r²SCAN run on Ti4PdZn (P4/mmm), (102) surface finished: surface energy σ = 2.1 J m-2
r²SCAN run on ZrTiAs2 (P63mc), (10-10) surface finished: surface energy σ = 1.2 J m-2
r²SCAN run on AgPSe (Pnma, #62), (011) facet finished: surface energy σ = 0.3 J m-2
r²SCAN run on Cu3Mo2O9 (Pnma, #62), (103) facet finished: surface energy σ = 0.4 J m-2